Computed values

LiV2N3 (P63/mmc) was studied in a learned potential, on a structure that the potential relaxed and DFT didn't, where its MLIP-relaxed volume (no DFT relaxation) equals 8.57 Å3/atom, its MLIP formation energy (MLIP-relaxed structure, no DFT relaxation) equals -0.816 eV per atom and its MLP-predicted formation energy with respect to competing phases for a structure relaxed by the MLP only, without DFT equals 174 meV per atom.
Hg2PoF5 (P4_12_12) was studied in r2SCAN, from the optical spectrum, where its Drude plasma frequency equals 3.25 eV.